{"formula": "iPrOH adsorbed on bare AlN(10-10)", "case": "coverage 1.08 per nm², intact", "xc": "r2SCAN+rVV10", "remark": "at best metastable, as a reacted form is lower in r2SCAN+rVV10", "net Bader charge of the adsorbate [e]": -0.06, "vacuum level shift upon adsorption [eV]": -1.21}
{"formula": "OH* on O-precovered Mo(110), 15.2 O nm⁻²", "case": "lateral cell area: 1.12 nm²", "xc": "rev-vdW-DF2", "remark": "the surface itself rearranges", "net Bader charge of the adsorbate [e]": -0.38, "adsorption-induced work function shift Δφ [eV]": 0.02, "highest unscaled harmonic adsorbate frequency ω_max [cm^-1]": 3620}
{"formula": "acac adsorbed on Al-terminated RuAl(100)", "case": "acac: acetylacetonate", "xc": "rev-vdW-DF2", "net Bader charge of the adsorbate [e]": -2.33, "ΔΦ (after minus before adsorption) at one adsorbate per 1.07 nm² [eV]": 0.57, "highest unscaled harmonic adsorbate frequency ω_max [cm^-1]": 3034}
{"formula": "Rh(CH3CH(CH2)CH3)F3/RhAl(110) (Al/Rh-terminated)", "xc": "rev-vdW-DF2", "net Bader charge of the adsorbate [e]": -1.93, "ΔΦ (after minus before adsorption) at one adsorbate per 1.01 nm² [eV]": -0.17, "highest unscaled harmonic adsorbate frequency ω_max [cm^-1]": 3052}
{"formula": "N2H4 adsorbed on Ru(0001) precovered with 6.9 Cl per nm²", "case": "1.02 nm² cell", "xc": "rev-vdW-DF2", "net Bader charge of the adsorbate [e]": 0.29, "adsorption-induced work function shift Δφ [eV]": -0.49, "highest unscaled harmonic adsorbate frequency ω_max [cm^-1]": 3306}
{"formula": "SiH4 adsorbed on GaN(10-10), with one F on each top Ga and one H on each top N", "case": "coverage 1.01 per nm², intact", "xc": "r2SCAN+rVV10", "net Bader charge of the adsorbate [e]": 0.03, "vacuum level shift upon adsorption [eV]": -0.24}
{"formula": "adsorbed N on the H-saturated Si(111) surface, one H per surface Si atom", "case": "surface coverage 0.87 /nm²", "xc": "r2SCAN+rVV10", "remark": "at best metastable, as a reacted form is lower in r2SCAN+rVV10; a bond of the surface opens; some Bader basins are ill defined", "net Bader charge of the adsorbate [e]": -2.40}
{"formula": "SiH2 on Si-terminated hexagonal MoSi2(10-11)", "xc": "rev-vdW-DF2", "remark": "some starts fell apart, so it may be short-lived", "net Bader charge of the adsorbate [e]": -0.18, "ΔΦ (after minus before adsorption) at one adsorbate per 1.07 nm² [eV]": -0.21, "highest unscaled harmonic adsorbate frequency ω_max [cm^-1]": 2114}
{"formula": "trisilylamine adsorbed on a free monolayer of MoS2", "case": "molecularly adsorbed at 0.72 per nm²", "xc": "r2SCAN+rVV10", "net Bader charge of the adsorbate [e]": 0.01, "vacuum level shift upon adsorption [eV]": -0.02}
{"formula": "(1,5-cyclooctadiene)dimethylplatinum adsorbed on hydroxylated α-Al2O3(0001), with 15.3 bridging OH per nm²", "case": "molecularly adsorbed at 0.73 per nm²", "xc": "r2SCAN+rVV10", "net Bader charge of the adsorbate [e]": 0.01, "vacuum level shift upon adsorption [eV]": -0.32}
{"formula": "Ti(NH2)(HI)I on the mixed nitrogen/titanium-terminated TiN (100) surface", "xc": "rev-vdW-DF2", "remark": "some starts fell apart, so it may be short-lived", "net Bader charge of the adsorbate [e]": -0.13, "ΔΦ (after minus before adsorption) at one adsorbate per 1.07 nm² [eV]": 0.56, "highest unscaled harmonic adsorbate frequency ω_max [cm^-1]": 3442}
{"formula": "C2H4 on fluorinated monoclinic HfO2(-111) with 18.3 F/nm²", "case": "molecularly adsorbed at 0.76 per nm²", "xc": "r2SCAN+rVV10", "remark": "the surface is metastable, as it has a lower form", "net Bader charge of the adsorbate [e]": 0.07, "vacuum level shift upon adsorption [eV]": -0.23}